Calculated properties

Task: estimate the r2SCAN+SOC result for the (100) surface of YPd3Au4 (Immm) (9.9 Å film).
Answer: work function φ 4.47 eV

Task: estimate the r2SCAN+SOC result for Hf substituting for Zr (site 5 of 7) in Zr7TaC4N4 (Pm) (7.14% Hf).
Answer: mean density of states in a window of roughly ±0.4 eV centred on E<sub>F</sub> 0.289 states/eV per atom

Q: What does DFT (r2SCAN) give for Al<sub>3</sub>Zn<sub>2</sub>Y<sub>3</sub> (#63)?
A: The atomic volume is 21.5 Å3/atom.

Q: What does DFT (LDA) give for Ag<sub>6</sub>Zn<sub>5</sub>Li<sub>3</sub> (#38) (remark: doubtful: it includes the strain energy of another functional's geometry)?
A: The energy of mixing ΔE<sub>mix</sub> (reference states: Li<sub>4</sub>Ag<sub>3</sub> and Zn<sub>4</sub>Ag<sub>3</sub>, both in space group I4/mmm) is -41.32 meV per atom.

Task: estimate the HISS result for the (1 0 0) surface plane of LaBS<sub>3</sub> (#11) (15.1 Å film).
Answer: valence band maximum below the vacuum level 6.56 eV

Q: What does WC give for an arsenic-on-lead substitution in Sc<sub>3</sub>BPb (#166) (1 in 7) (remark: doubtful: it includes the strain energy of another functional's geometry)?
A: The substitution energy is -0.49 eV.

Q: What does hybrid DFT (HSE06) give for BaCaCu2Si2 (P-3m1)?
A: The mean density of states in a window of roughly ±0.2 eV centred on E<sub>F</sub> is 0.512 states/eV per atom.

Q: What does DFT (PBEsol) give for the (110) surface of TiTa2C2 (C2/c) (8.8 Å film)?
A: The surface energy γ is 3.66 J/m2.